SevenNet-0 (machine-learned potential) run on tetragonal La2AsS in P4/mmm, No. 123 finished: lowest optical phonon at the zone centre (negative if imaginary) = 61.84 cm⁻¹
PET-MAD-S 1.6 (machine-learned potential) run on AuAgIn3Sn in Pmm2, at 4.5 GPa finished: lowest optical phonon at the zone centre (negative if imaginary) = 42.46 cm⁻¹